{"formula": "CrCl₃", "case": "point defect Ti_Cr in a sheet, 1-in-8 replacement", "xc": "DFT-PBE", "computed largest energy gap near the Fermi level [eV]": 1.291, "computed HOMO-LUMO energy gap ΔEHL [eV]": 0.269}
{"formula": "(110) L10 MnGa surface", "sg": "P4/mmm, #123", "case": "7.6 Å slab", "xc": "MACE-MPA-0 (machine-learned potential)", "E_surf [J m⁻²]": 1.3}
{"formula": "ordered InSbSe₁.₅Te₁.₅", "sg": "Cm, #8", "case": "ultrathin sheet, 1-layer", "xc": "HSE06@PBE", "computed direct band gap [eV]": 1.324}
{"formula": "TiMoN₂", "sg": "P3̄m1, #164", "xc": "AM05", "remark": "doubtful", "D(E) averaged from about 0.2 eV below to about 0.2 eV above EF [states/eV per atom]": 0.261, "Fermi-surface average of vF [10⁵ m/s]": 3.544}
{"formula": "PbZnS2", "sg": "P63mc", "case": "Bi substituting for Pb, 1 in 8", "xc": "rev-vdW-DF2", "cell length a [Å]": 3.873, "c [Å]": 14.73, "doped-site bond distance d_avg, averaged over the 3 nearest neighbours [Å]": 2.663, "ΔV/V (per-atom volumes) [%]": -0.745}
{"formula": "Mg3ZnCd2Te6", "sg": "Cm", "xc": "PBEsol+D3(BJ)", "remark": "doubtful: it includes the strain energy of another functional's geometry", "energy relative to the composition-weighted average of MgCdTe₂ and MgZnTe₂ in their R3m forms [meV per atom]": -2.584}
{"formula": "Hf₅CN₄", "sg": "I4/m, #87", "xc": "DFT-PBE", "mean atomic volume [Å³ per atom]": 12}
{"formula": "InGaAsBi", "sg": "R3m", "xc": "DFT-PBEsol", "mean atomic volume [Å³ per atom]": 30}
{"formula": "CaAl2Ge2", "sg": "P-3m1", "xc": "DFT-PBE", "computed E_gap [eV]": 0.0}
{"formula": "(001) MoCoSi surface", "sg": "Pnma, #62", "case": "10.4 Å slab", "xc": "DFT-PBEsol", "remark": "doubtful: it includes the strain energy of another functional's geometry", "E_surf [J m⁻²]": 3.2}
{"formula": "(112̄0) hexagonal diamond Si surface", "sg": "P6₃/mmc, #194", "case": "hydrogen-terminated film, 3.8 Å thick", "xc": "DFT-PBEsol", "centre-to-centre vertical distance between the film's highest and lowest atoms other than hydrogen [Å]": 1.888, "shortest distance between non-H atoms [Å]": 2.339}
{"formula": "ordered In₃Te₃.₅Se₀.₅", "sg": "R3m, #160", "case": "distant dopant pair", "xc": "DFT (LDA)", "remark": "doubtful", "D(E) averaged from about 0.4 eV below to about 0.4 eV above EF [states/eV per atom]": 0.264}
{"formula": "ordered RuP₀.₅Sb₀.₅", "sg": "Pmn2₁, #31", "xc": "MACE-MPA-0 (machine-learned potential)", "formation energy from the elements [eV per atom]": -0.3}
{"formula": "ordered Mg₀.₅Zn₀.₅O", "sg": "P4/mmm, #123", "xc": "DFT-HSE06", "computed E_gap [eV]": 3.2, "experiment": "Mg0.5Zn0.5O (alloy): band gap = 4.5 eV (film)"}
{"formula": "PtSi", "case": "(010)-oriented film, thickness: approx. 7 Å", "xc": "DFT (LDA)", "D(E) averaged from about 0.2 eV below to about 0.2 eV above EF [states/eV per atom]": 0.380}
{"formula": "Ni₂H", "sg": "R3̄m, #166", "xc": "DFT-PBE", "D(E) averaged from about 0.2 eV below to about 0.2 eV above EF [states/eV per atom]": 1.167, "Fermi-surface average of vF [10⁵ m/s]": 2.146, "spin polarization near the Fermi level [%]": -53.41, "largest local spin magnetic moment μ_spin [Bohr magnetons]": 0.215}